Simulation summary

* a-InGaZnO₄ at a low density of 5.24 g/cm³, O atom (neighbours In at 2.05 Å (which has 5 O), Zn at 2.06 Å (4 O), Zn at 2.06 Å (4 O), Zn at 2.09 Å (4 O)), melt-quench model no. 4, without defects, 1 eV smearing, energy calibration from the experimental ZnO peak position: r2SCAN with a full core hole (remark: not checked against measurements; a learned potential made the glass) O K-edge absorption cross section at the 1st of 2 peaks 1.06 Mb, X-ray absorption cross-section σ at the 2nd of 2 O K-edge peaks 1.02 Mb